{"compound": "Sc2InN3", "space_group": "I4/mmm", "method": "PBEsol on HSE06 bands + spin-orbit coupling", "hole mobility at 300 K (along the stress) [cm²/(V s)]": 2.332}
{"compound": "GeSiC₂", "space_group": "P4̄m2", "method": "PBEsol on HSE06 bands + spin-orbit coupling", "remark": "doubtful", "hole mobility at 300 K (along the stress) [cm²/(V s)]": 368.6, "hole mobility at 300 K (across the stress, on average) [cm²/(V s)]": 379.1}
{"compound": "hexagonal indium nitride", "system": "under uniaxial strain of +2.4% in the [112̄0] direction", "method": "PBEsol on HSE06 bands + spin-orbit coupling", "remark": "doubtful", "hole mobility at 300 K (along the stress) [cm²/(V s)]": 49.93, "experimental value": "unstrained InN (wurtzite, P63mc): hole mobility 30 cm²/(V s) (300 K)"}
{"compound": "GeC", "space_group": "R-3m", "method": "PBEsol on HSE06 bands + spin-orbit coupling", "remark": "doubtful", "hole mobility at 300 K (along the stress) [cm²/(V s)]": 108.7, "hole mobility at 300 K (across the stress, on average) [cm²/(V s)]": 769.4}